First-principles data

## nitrogen-doped polar orthorhombic ZrO<sub>2</sub> (space group Pca2_1), N on 3.12% of anion sites, compensating V_O on 1.56% of O sites, (001) film at 0% biaxial strain, Zr32O61N2 cell, uniform polarization reversal with the polar and spacer layers swapping roles
DFT (PBEsol) results
remark: not checked against measurements
polarization reversal barrier: 49.6 meV per formula unit
E<sub>reversed</sub> − E<sub>initial</sub> (dopants fixed in place): 34.2 meV per formula unit
P<sub>s</sub> = ΔP/2 along the c axis: 51.2 μC cm⁻²

## (110) ZnF<sub>2</sub> surface, ligand transfer F* + Zn(CH3)2 → CH3* + ZnF(CH3), which hands CH3 to a top Zn atom (originally bonded to 5 F), 1.65 nm² cell
ωB97M-V//r2SCAN+rVV10 results
remark: r2SCAN+rVV10 missed its lab check on barriers
ΔE‡ relative to the adsorbed state: 0.15 eV
E<sub>TS</sub> relative to the separated reactants: -0.60 eV
reverse barrier from the adsorbed products: 0.09 eV
overall barrier including desorption (largest rise from any state to a later one): 1.96 eV

## amorphous In-Ga-Zn-O (In:Ga:Zn = 1:2:1), O atom (bonded to 1 In and 2 Ga; 3.44 Å from the defect) at an O vacancy holding one H (charge -1; as H on metal; the missing O was bonded to 1 In, 1 Ga and 1 Zn; nearest metals Zn at 1.7 Å, Ga at 1.9 Å, In at 2.6 Å, Ga at 3.0 Å and Ga at 3.4 Å)
DFT (r2SCAN) results
remark: not checked against measurements; a learned potential made the glass; it may ionize in a larger cell; metals trap two of the electrons, and in HSE06 such forms are almost never as stable as charge +1; without the cell's charged background, about 0.2 eV higher per unit of positive charge; with the core hole its sign may differ
initial-state O 1s core-level shift (CLS) from the mean O binding energy in the defect-free film: 0.03 eV
O 1s binding energy shift in the initial-state approximation, relative to the same atom without the defect: 0.03 eV

## zinc-blende ZnS (F-43m, #216), Br in an interstitial position (Br<sub>i</sub>), in the lowest form on its migration path
DFT (r2SCAN) results
remark: not checked against measurements
lowest eigenvalue of the elastic dipole tensor in charge state +1, with the Fermi level at the VBM (positive for lattice expansion): 12.6 eV
intermediate principal double-force moment of the defect (elastic dipole, positive = expansive), charge +1, Fermi level at the top of the valence band: 15.7 eV
largest principal value of the elastic dipole tensor in charge state +1 with the Fermi level at the VBM (positive for lattice expansion): 23.4 eV

## zinc-blende Si<sub>0.5</sub>Ge<sub>0.5</sub> (F-43m, #216), Pt substituting for Si (PtSi), an ordered alloy, charge +1, spin 1/2, about C3v symmetry, nucleus: Ge with 3 Si at 2.39 to 2.40 Å and 1 Pt at 2.42 Å, 2.42 Å from the atom with the most spin
hybrid DFT (HSE06) results
remark: sensitive to the k-mesh
local spin population from Voronoi analysis: 0.214 electrons
spin-up minus spin-down s occupation in the atom's PAW sphere: 0.014 electrons
PAW-sphere p spin population of the atom: 0.113 electrons
d-orbital spin population in the atom's PAW sphere: -0.001 electrons

## (110) CuCl surface, reaction Cu* + Cl* + CH3CN(g) → Cu vacancy + CuCl(CH3CN)(g) at a top Cu atom (originally bonded to 3 Cl), 1.60 nm² cell
HSE06-D3(BJ)//r2SCAN+rVV10 results
remark: not checked against measurements; the whole slab distorted, so it may not be the real surface
overall reaction energy, normalized per atom removed: 1.12 eV

## β-Si<sub>3</sub>N<sub>4</sub>(0001) surface with 6.0 NH<sub>2</sub>/nm² and 6.0 NH/nm², one impact of a neutral 25 eV Ar atom, incident along the normal, on a line that passes 1.55 Å from H 0.1 Å above the top and 0.40 Å from H 0.8 Å below the top, slab at 0 K, at the moment of the greatest force on the projectile
r2SCAN+rVV10 on r2SCAN geometries results
remark: not checked against measurements; one trajectory, not a mean
potential energy relative to the slab at rest and the projectile at infinity: 10.49 eV

## hexagonal La2O3 (P-3m1), Zr on La's site next to interstitial H, in its lowest form at each charge
hybrid DFT (HSE06) results
remark: not checked against measurements
ΔE<sub>f</sub> (q = 0) at a hydrostatic volume change ΔV/V<sub>0</sub> = -1.5%: 26 meV
ΔE<sub>f</sub> (q = 0) at a hydrostatic volume change ΔV/V<sub>0</sub> = +1.5%: -53 meV
change in defect formation energy at -2% biaxial strain in the (001) plane for charge state 0: -195 meV
change in defect formation energy at +2% biaxial strain in the (001) plane for charge state 0: 72 meV
formation enthalpy change of the defect in charge state 0 with uniaxial loading along [100] to -1% strain, preferred orientation: -34 meV
formation enthalpy change of the defect in charge state 0 with uniaxial loading along [100] to +1% strain, preferred orientation: -20 meV

## amorphous In-Ga-Zn-O (In:Ga:Zn = 2:1:3), In atom (bonded to 5 O; to 6 O without the defect; 2.57 Å from the defect) at an O vacancy holding two H (charge 0; as two H on metals; the missing O was bonded to 3 In and 1 Zn; nearest metals In at 2.0 Å, In at 2.1 Å, Zn at 2.5 Å, In at 2.6 Å and Zn at 3.2 Å)
LAK on r2SCAN geometries results
remark: such values missed their lab check, which had only other elements; a learned potential made the glass
nuclear quadrupole interaction constant C_Q(¹¹⁵In): -254 MHz

## the reaction CoCl2* → CoCl* + Cl* on Si-terminated CoSi2(111) precovered with 5.4 CH3 per nm², 1.12 nm² cell
harmonic transition-state theory on rev-vdW-DF2 results
remark: this method missed its lab check on clean surfaces' barriers; the saddle has no imaginary mode on a rigid slab; the surface itself rearranges
log₁₀ of the reaction probability per gas-surface collision at 300 °C, without blocking by the layer: 0.0

## the reaction SiO* → O* + Si* on Si-terminated Mo3Si(110) precovered with 11.8 O per nm², 1.35 nm² cell
harmonic transition-state theory on optB88-vdW//rev-vdW-DF2 results
remark: the same calculation in rev-vdW-DF2 missed its lab check on clean surfaces' barriers; the surface itself rearranges; the layer rearranges into a higher form than its reference, and a lower one may exist; the layer has a lower arrangement that the search missed; the barrier may be too high, as the path starts above the reactants' lowest state; the saddle has no imaginary mode on a rigid slab
log10 of the forward rate constant in s⁻¹ at 200 °C: -2.3
log10 of the forward rate constant in s⁻¹ at 300 °C: 0.4
log10 of the forward rate constant in s⁻¹ at 400 °C: 2.2

## reaction 22 TiSi(s) + Ti(C6H6)2(g) → 11 TiSi2(s) + 12 TiC(s) + 6 H2(g)
RPBE//rev-vdW-DF2 results
remark: this method missed its lab check, putting depositions too far uphill
reaction energy without zero-point or thermal corrections: -2.75 eV
ΔG at 200 °C with each gas at 1 bar: -7.04 eV
ΔG at 300 °C with each gas at 1 bar: -7.62 eV
ΔG at 400 °C with each gas at 1 bar: -8.20 eV

## perovskite-phase SrZrO<sub>3</sub> with 2 scandium substituted for zirconium and 1 oxygen vacancy for every 8 formula units, lowest arrangement found, stress-free, space group Pm, pseudocubic axes a ≤ b ≤ c, single domain at 0 K and fixed strain
DFT (PBEsol) results
remark: the same calculation in r2SCAN+rVV10 missed its lab check; the cell is polar, so this may be a frozen ferroelectric's response
lowest principal static k-value: 27.2
median eigenvalue of the static permittivity tensor ε<sub>s</sub>: 32.4
static relative permittivity ε<sub>r</sub> (maximum principal value): 35.1

## fluorosilicate glass (SiOF) with 7% F (modelled as Si36F8O68), reaction Si-O + HBr → Si-Br + H-O of one molecule with one Si-O bond, at one 1.62 Å bond picked for a low transition state, with the attacked Si bonded to 1 F and 3 O, and the leaving O to 2 Si at an angle of 133° to the bond
r2SCAN+rVV10 results
remark: not checked against measurements; the glass is a bond-switching model
energy of the pre-reaction complex relative to the gas-phase molecule and the bare glass: -0.38 eV

## gaseous Zn(tBu)2, name: bis(tert-butyl)zinc
binary-encounter-Bethe (BEB) theory on G0W0 levels//ωB97X-D3(BJ) results
remark: not checked against measurements
Maxwell-averaged electron ionisation rate coefficient ⟨σv⟩ at T<sub>e</sub> = 2 eV: 8.1e-16 m³/s
Maxwell-averaged electron ionisation rate coefficient ⟨σv⟩ at T<sub>e</sub> = 3 eV: 5.9e-15 m³/s
Maxwell-averaged electron ionisation rate coefficient ⟨σv⟩ at T<sub>e</sub> = 5 eV: 3.7e-14 m³/s
Maxwell-averaged electron ionisation rate coefficient ⟨σv⟩ at T<sub>e</sub> = 10 eV: 1.9e-13 m³/s

## interstitial H near the interface of GeO2 on Ge(001), 0.1 Å into the Ge from interface 2, bonded to 1 O at charge +1, bonded to 1 O at charge -1
DFT (r2SCAN) results
remark: one site in one model; the H stays a proton, with its electrons on the stack's own atoms; the same calculation in HSE06 missed its lab check
effective correlation energy U_eff at charge state 0: -0.69 eV